First-principles data

vdW-DF-cx run on 2H-MoTe2 finished: net spin moment = 0.0 μ_B/atom
HSE06 run on Ba3LaBi3 (R3c) finished: net spin moment = 0.0 μ_B/atom
r2SCAN run on Ca3AlO (Pm-3m) (remark: the magnetic order is undecided) finished: net spin moment = 0.1 μ_B/atom
r2SCAN run on Na5C4S2 (P-3m1) finished: net spin moment = 0.0 μ_B/atom
r²SCAN+U run on MgMnGe3O8 (P6_3mc) finished: net spin moment = 0.0 μ_B/atom
r2SCAN run on Y2GeO5 (Pnma) finished: net spin moment = 0.0 μ_B/atom
r²SCAN+U run on Sr2CuO2F2 (I4/mmm) finished: net spin moment = 0.0 μ_B/atom
r²SCAN+rVV10 run on ScHfIrPtSb2 (R3m) finished: net spin moment = 0.0 μ_B/atom
r2SCAN run on Ca2La(O2)2F3 (Cmcm) finished: net spin moment = 0.0 μ_B/atom
r2SCAN run on TiAuAl (F-43m) finished: net spin moment = 0.0 μ_B/atom
r2SCAN run on CoBe7 (Fm-3m) finished: net spin moment = 0.0 μ_B/atom
PBEsol run on LiCu2Mn6Te9 (Cm) finished: net spin moment = 0.0 μ_B/atom
r2SCAN run on Ruddlesden–Popper La2Ag2Ti3O10 finished: net spin moment = 0.0 μ_B/atom
r2SCAN run on Rb2AuAl5Sb6 (P-4m2) finished: net spin moment = 0.0 μ_B/atom
r²SCAN+rVV10 run on TlGaAl2As4 (I-4) finished: net spin moment = 0.0 μ_B/atom
r2SCAN run on MoRe3 (P6_3/mmc) finished: net spin moment = 0.0 μ_B/atom
r²SCAN+D4 run on LiCuTe (R-3m) finished: net spin moment = 0.0 μ_B/atom
r2SCAN run on HoScHg (Pnma) (remark: 4f moments left out) finished: net spin moment = 0.0 μ_B/atom
r2SCAN run on TaNb5InSb (Pmm2) finished: net spin moment = 0.0 μ_B/atom
r2SCAN run on vaterite LuBO3 (C2/c) finished: net spin moment = 0.0 μ_B/atom
r²SCAN+rVV10 run on Li2PtS2 (Immm) finished: net spin moment = 0.0 μ_B/atom
HSE06+D3 run on Na2MgSi (F-43m) finished: net spin moment = 0.0 μ_B/atom
r²SCAN+rVV10 run on Ag2Sc4O7 (P63/mmc) finished: net spin moment = 0.0 μ_B/atom
r2SCAN run on Sc7Se6S (R-3) finished: net spin moment = 0.0 μ_B/atom
r2SCAN run on W2FeB2 (Immm) (remark: the magnetic order is undecided) finished: net spin moment = 0.0 μ_B/atom
r2SCAN run on wurtzite LiCl finished: net spin moment = 0.0 μ_B/atom
r2SCAN run on Nd3N2S (P-3m1) (remark: 4f moments left out) finished: net spin moment = 0.0 μ_B/atom
r2SCAN run on C15 ZrMo2 (Fd-3m) finished: net spin moment = 0.0 μ_B/atom
r2SCAN run on Ti4Rh3 (R-3) finished: net spin moment = 0.0 μ_B/atom
r²SCAN+rVV10 run on Sc2SeS2 (Immm) finished: net spin moment = 0.0 μ_B/atom
r²SCAN+rVV10 run on ZrF2 (P6_3/mmc) finished: net spin moment = 0.0 μ_B/atom
r2SCAN run on CrCl2 (Pnnm) finished: net spin moment = 0.0 μ_B/atom